First-principles data

Formula & System & Theory & Remark & Thermodynamic charge-state transition energy (+2/0) from the valence band top of In$_{0.5}$Ga$_{0.5}$As [eV] & Thermodynamic charge-state transition energy (+1/0) from the valence band top of In$_{0.5}$Ga$_{0.5}$As [eV] & Thermodynamic charge-state transition energy (0/-1) from the valence band top of In$_{0.5}$Ga$_{0.5}$As [eV] & Thermodynamic charge-state transition energy (0/-2) from the valence band top of In$_{0.5}$Ga$_{0.5}$As [eV] & Thermodynamic charge-state transition energy (-1/-2) from the valence band top of In$_{0.5}$Ga$_{0.5}$As [eV] \\
\hline
As on Ga's site near the interface of Al2O3 on cation-terminated In0.5Ga0.5As(001) & 0.6 Å into the In0.5Ga0.5As from interface 1, the upper cation-terminated (001) face of In0.5Ga0.5As against Al2O3 & TASK & one site in one model; one charge is only metastable; the same calculation in HSE06 missed its lab check & -0.02 & -0.37 & 1.77 & 1.70 & 1.62 \\